TaNbWMo3 intermetallic [#11], (001) slab, 8.5-Å-thick slab; HSE06; DOS near E_F (about ±0.2 eV): 0.728 states/eV per atom
potassium iron molybdenum oxide KFeMo2O8 [#164]; vdW-DF2; maximum local spin moment: 3.981 μ_B
barium calcium manganese telluride BaCaMnTe3 [#63], point defect Bi_Te (6-fold site), 1/18 substitution; r2SCAN (remark: not the ground state); cell length a: 4.594 Å; b: 15.23 Å; c-axis length: 11.80 Å; doped-site bond distance d_avg, averaged over the 6 nearest neighbours: 3.184 Å; relative change in mean atomic volume: 0.194 %
manganese cobalt aluminum boride Mn2CoAl2B2 [#65]; PBEsol; DOS near E_F (about ±0.2 eV): 0.479 states/eV per atom; spin polarisation in the vicinity of the Fermi level: 24.26 %; Voigt–Reuss–Hill shear modulus: 147.4 GPa; VRH-averaged elastic modulus E: 361.4 GPa; maximum local spin moment: 0.330 μ_B; VRH Poisson's ratio: 0.226